Task: estimate the r²SCAN result for intermetallic LiMgGa<sub>2</sub> in P4<sub>2</sub>/mnm, tetragonal.
Answer: net spin moment 0.00 μ_B/atom

Task: estimate the r²SCAN result for DyMg4Cd3 in R-3m (remark: 4f moments left out).
Answer: net spin moment 0.00 μ_B/atom

Q: What does r2SCAN+rVV10 give for barium niobium oxide (Ba<sub>3</sub>Nb<sub>4</sub>O<sub>12</sub>) in Im-3m, cubic?
A: The net spin moment is 0.00 μ_B/atom.

Task: estimate the r²SCAN result for intermetallic Sc<sub>2</sub>TcNi in P4/mmm, tetragonal (remark: the magnetic order is undecided).
Answer: net spin moment 0.08 μ_B/atom

Q: What does r²SCAN give for rhodium antimonide (Rh<sub>2</sub>Sb) in Fm-3m, cubic?
A: The net spin moment is 0.00 μ_B/atom.

Task: estimate the r2SCAN+rVV10 result for InNbO3 in R-3.
Answer: net spin moment 0.00 μ_B/atom

Q: What does HSE06+D3 give for GaTeCl in Pnnm, orthorhombic?
A: The net spin moment is 0.00 μ_B/atom.

Q: What does r²SCAN give for gallium niobium nitride (GaNb<sub>4</sub>N<sub>3</sub>) in P6<sub>3</sub>/mmc, hexagonal?
A: The net spin moment is 0.00 μ_B/atom.

Q: What does r²SCAN give for GaAl2As3 in P3m1?
A: The net spin moment is 0.00 μ_B/atom.

Task: estimate the r2SCAN+rVV10 result for Sc<sub>2</sub>AsTe in P6<sub>3</sub>/mmc, hexagonal.
Answer: net spin moment 0.00 μ_B/atom

Q: What does r2SCAN+rVV10 give for zircon-type YVO<sub>4</sub>?
A: The net spin moment is 0.00 μ_B/atom.

Task: estimate the r²SCAN result for copper magnesium aluminum sulfide (Cu<sub>12</sub>MgAl<sub>3</sub>S<sub>16</sub>) in I-43m, cubic.
Answer: net spin moment 0.00 μ_B/atom

Q: What does vdW-DF-cx give for Y2SbTe4 in R-3m?
A: The net spin moment is 0.00 μ_B/atom.

Q: What does rev-vdW-DF2 give for lead bismuth gold sulfide (Pb<sub>3</sub>BiAuS<sub>5</sub>) in R3m, rhombohedral?
A: The net spin moment is 0.00 μ_B/atom.

Task: estimate the r2SCAN+U result for cesium vanadium oxide (CsV<sub>2</sub>O<sub>5</sub>) in P2<sub>1</sub>/c, monoclinic.
Answer: net spin moment 0.00 μ_B/atom

Q: What does SCAN give for ullmannite-type IrSbSe in P2<sub>1</sub>3, cubic?
A: The net spin moment is 0.00 μ_B/atom.

Q: What does r2SCAN+U+rVV10 give for vanadium molybdenum oxide (VMoO<sub>5</sub>) in P4/n, tetragonal?
A: The net spin moment is 0.00 μ_B/atom.

Q: What does r2SCAN+rVV10 give for MgBe<sub>4</sub>Te<sub>4</sub>S in R3m, rhombohedral?
A: The net spin moment is 0.00 μ_B/atom.

Q: What does r²SCAN give for strontium tungsten carbide (SrW<sub>4</sub>C<sub>4</sub>) in I4/m, tetragonal?
A: The net spin moment is 0.00 μ_B/atom.

Q: What does r2SCAN+rVV10 give for Co4Sb9As3 in R3?
A: The net spin moment is 0.00 μ_B/atom.

Q: What does r2SCAN+rVV10 give for GaSiTe in R-3m, rhombohedral?
A: The net spin moment is 0.00 μ_B/atom.

Q: What does r2SCAN+rVV10 give for ordered Mg<sub>0.5</sub>Cd<sub>0.5</sub>In in F-43m, cubic?
A: The net spin moment is 0.00 μ_B/atom.

Task: estimate the r²SCAN result for scandium magnesium nitride (Sc<sub>2</sub>Mg<sub>6</sub>N) in P-31m, trigonal.
Answer: net spin moment 0.00 μ_B/atom

Task: estimate the r²SCAN result for beryllium hydride (BeH<sub>2</sub>) in Ibam, orthorhombic.
Answer: net spin moment 0.00 μ_B/atom